Calculated properties

[MACE-MPA-0 (machine-learned potential)] Cd4S3O (Pm-3m) (remark: doubtful: the cell and its end members may not have kept one structure): mixing energy relative to CdO and CdS in the Fm-3m structure = 129.9 meV atom⁻¹
[RPBE] Cd4SO3 (Pm-3m) (remark: doubtful: the cell and its end members may not have kept one structure): mixing energy relative to CdO and CdS in the Fm-3m structure = 128.5 meV atom⁻¹